Calculated properties

Ta$_{3}$N$_{5}$ in non-crystalline form, reaction Ta-N + H2S → Ta-SH + H-N of one molecule with one Ta-N bond, single 2.06 Å bond picked for low TS energy, attacked Ta 6-fold coordinated by N, leaving N 3-fold coordinated by Ta with its other bonds at 100° and 144° to this one by r²SCAN+rVV10 (remark: this method missed its lab check on reaction energies; a learned potential made the glass; other bonds change too; the search is unsure in glasses with a metal; the molecule falls apart with no barrier; includes a lasting rearrangement of the glass; the search may have missed a lower form) -> free energy of reaction (each gas at 1 bar, 25 °C) 1.20 eV, free energy of reaction (each gas at 1 bar, 400 °C) 1.87 eV, free energy of reaction (each gas at 1 bar, 900 °C) 2.71 eV